[r²SCAN+rVV10//rev-vdW-DF2] surface reaction MoO₂Cl₂_ads → MoOCl₂_ads + O_ads on single-crystal Mo(110) (remark: the same calculation in rev-vdW-DF2 missed its lab check; the saddle has no imaginary mode on a rigid slab; it probably has a faster way to split; further bonds break past the saddle): forward activation barrier from the adsorbed reactant = 0.36 eV, transition-state energy relative to the gas-phase reactant = -5.21 eV
[RPBE//rev-vdW-DF2] splitting of COOH* into CO* + OH* on the mixed cobalt/silicon-terminated CoSi(100) surface (remark: the saddle is mainly another motion than the bond's breaking): forward activation barrier from the adsorbed reactant = 0.55 eV
[RPBE//rev-vdW-DF2] BH₂OC(CH₃)(CHC(CH₃)(O))(a) → BHOC(CH₃)(CHC(CH₃)(O))(a) + H(a) on cobalt(0001) (remark: the reactant is unbound in this method, so this means little): forward activation barrier from the adsorbed reactant = 0.18 eV
[RPBE//rev-vdW-DF2] reaction Rh(acac)(CO)2* → Rh(acac)(CO)* + CO* on Rh(111) precovered with 10.2 H per nm², 1.57 nm² cell, acac: acetylacetonate: forward activation barrier from the adsorbed reactant = 0.29 eV, transition-state energy relative to the gas-phase reactant = -0.11 eV, change in apparent activation energy relative to the clean surface, both measured from the gas phase = 0.32 eV